## formation of cyclo[C(CHCH<sub>2</sub>)CCHCHCH]* and H* from cyclo[C(CHCH<sub>3</sub>)CCHCHCH]* on the Ru(10-15) facet
optB88-vdW//rev-vdW-DF2 results
remark: not checked against measurements
reaction energy (each species adsorbed separately): -0.54 eV

## the reaction N(CH3)2* + HCOOH* → HN(CH3)2* + HCOO* on Mo(321)
RPBE//rev-vdW-DF2 results
remark: not checked against measurements
reaction energy (each species adsorbed separately): -0.39 eV